- gaseous TiMeCl3, name: trichloro(methyl)titanium: ωB97M-V//ωB97X-D3(BJ) (remark: not checked against measurements) vertical ionization energy 10.90 eV, adiabatic ionization energy 9.96 eV, vertical electron affinity 1.88 eV, adiabatic electron affinity 2.46 eV, anion vertical detachment energy 2.90 eV
- the reaction AlH2(N(CH3)2)* → AlH2* + N(CH3)2* on W(110): rev-vdW-DF2 (remark: this method missed its lab check) activation barrier from the adsorbed reactant 0.50 eV, energy of the transition state relative to the gas-phase reactant -2.94 eV
- bare AlN(10-10), band of the antisymmetric C-H stretch of CH3 bonded to Si (the higher in wavenumber of 2 such; 2 modes per cell) at the reacting site after the step SiMe3(NMe2) → SiMe3* + NMe2*, 0.9 nm² cell: r2SCAN+rVV10 (remark: the product may have lower forms) harmonic wavenumber (intensity-weighted mean) 3142 cm-1, anharmonic wavenumber (Morse estimate) 3016 cm-1, harmonic wavenumber with D in place of H 2321 cm-1
- adsorbed Cl atom on the Si-terminated TiSi(210) surface (b < c < a): detailed balance with unit sticking on rev-vdW-DF2 (remark: this method missed its lab check on binding energies) log10 of the desorption rate constant in s⁻¹ (200 °C) -25.4, log10 of the desorption rate constant in s⁻¹ (300 °C) -18.5, log10 of the desorption rate constant in s⁻¹ (400 °C) -13.7